Computed values

| Crystal | Space group | System | Theory | Remark | Result |
|---|---|---|---|---|---|
| K2ZnCl4 | Pna21 | - | r2SCAN+rVV10 and r2SCAN | - | average electronic dielectric constant 2.53 |
| BaGaAsO | P63mc | at 600 K | r2SCAN | - | a-axis lattice thermal conductivity of a single 100 nm grain 2.8 W/(m·K); lattice thermal conductivity along the b axis within a single 100 nm grain 2.8 W/(m·K); c-axis lattice thermal conductivity of a single 100 nm grain 1.3 W/(m·K) |
| PrNbO4 | No. 15 | p-type carriers | r2SCAN + spin-orbit coupling | - | thermoelectric power (TEP) at 600 K with doping of 1e+18 per cubic centimetre 770 uV/K; thermoelectric power (TEP) at 600 K with doping of 1e+19 per cubic centimetre 572 uV/K; thermoelectric power (TEP) at 600 K with doping of 1e+20 per cubic centimetre 374 uV/K; thermoelectric power (TEP) at 600 K with doping of 1e+21 per cubic centimetre 186 uV/K |
| AuInO2 | No. 166 | - | HSE06 | - | ion-clamped dielectric constant 5.35; real part of the refractive index 2.31; birefringence Δn 0.192; normal-incidence reflectance below the band gap 0.157; electronic polarisability 8.33 Å³ per formula unit |
| Sr2CuInO3S | P4/nmm | holes | r2SCAN + spin-orbit coupling | The undoped crystal's own electrons and holes change the coefficient by 10 μV/K or more up to 10¹⁸ per cm³ at 900 K, and the second set's often at heavier doping and lower temperature too. Those values hang on the gap, and on giving electrons and holes the same relaxation time. r2SCAN usually makes a gap too narrow. HSE06 gives these bands a gap of 2.00 eV | thermoelectric power (TEP) at 300 K with doping of 1e+18 per cubic centimetre 603 uV/K; thermoelectric power (TEP) at 300 K with doping of 1e+19 per cubic centimetre 406 uV/K; thermoelectric power (TEP) at 300 K with doping of 1e+20 per cubic centimetre 214 uV/K; thermoelectric power (TEP) at 300 K with doping of 1e+21 per cubic centimetre 46 uV/K |
| BaZnO2 | No. 62 | temperature: 300 K | r2SCAN | - | 3rd-order/2nd-order force ratio in percent for thermal displacements with classical statistics 22; percentage of the inverse lifetime of heat-carrying phonons due to four-phonon collisions 8; coherence contribution to lattice thermal conductivity in percent 8 |
| ordered GaAs0.75P0.25 | No. 215 | conduction-band electrons | HSE06 + spin-orbit coupling | - | thermoelectric power (TEP) at 300 K with doping of 1e+18 per cubic centimetre -187 uV/K; thermoelectric power (TEP) at 300 K with doping of 1e+19 per cubic centimetre -94 uV/K; thermoelectric power (TEP) at 300 K with doping of 1e+20 per cubic centimetre -98 uV/K |
| TaRhSi | No. 62 | conduction-band electrons | r2SCAN + spin-orbit coupling | The undoped crystal's own electrons and holes change the coefficient by 10 μV/K or more up to 10²¹ per cm³ at 300 K, up to 10²¹ at 600 K and up to 10²¹ at 900 K, and the second set's often at heavier doping and lower temperature too. Those values, of which some even have their sign reversed, hang on the overlap, and on giving electrons and holes the same relaxation time. HSE06 gives these bands no gap | max. power factor/τ (T = 300 K) 0.57 ×10¹⁰ W/(m K² s); max. power factor/τ (T = 600 K) 0.80 ×10¹⁰ W/(m K² s); max. power factor/τ (T = 900 K) 1.4 ×10¹⁰ W/(m K² s) |
| Zn2SnTe4 | No. 111 | temperature: 600 K | r2SCAN+rVV10 | - | a-axis lattice thermal conductivity of a single 100 nm grain 1.5 W/(m·K); lattice thermal conductivity along the b axis within a single 100 nm grain 1.5 W/(m·K); c-axis lattice thermal conductivity of a single 100 nm grain 1.8 W/(m·K) |
| AgBi2CuO2Se2 | No. 115 | - | HSE06 + spin-orbit coupling | - | intrinsic Seebeck coefficient at 600 K -319 uV/K; intrinsic Seebeck coefficient at 900 K -248 uV/K |
| Cs2LiVO4 | No. 36 | conduction-band electrons | HSE06 + spin-orbit coupling | The electrons are so heavy that they may hop rather than move in bands, which the calculation assumes | thermoelectric power (TEP) at 300 K with doping of 1e+18 per cubic centimetre -717 uV/K; thermoelectric power (TEP) at 300 K with doping of 1e+19 per cubic centimetre -519 uV/K; thermoelectric power (TEP) at 300 K with doping of 1e+20 per cubic centimetre -322 uV/K; thermoelectric power (TEP) at 300 K with doping of 1e+21 per cubic centimetre -136 uV/K |
| La4Ti9Si4O30 | No. 12 | - | r2SCAN+U | - | mean atomic volume 11.8 A^3/atom |